## orthorhombic WMo2Ge4Si2 [Fmm2]
HSE06 hybrid DFT results
average DOS within approximately ±0.4 eV of the Fermi level: 0.092 states/eV per atom

## hexagonal TiCu2 [P6/mmm], niobium incorporated on the titanium sublattice, 1 in 9
r2SCAN meta-GGA results
average DOS within approximately ±0.4 eV of the Fermi level: 0.605 states/eV per atom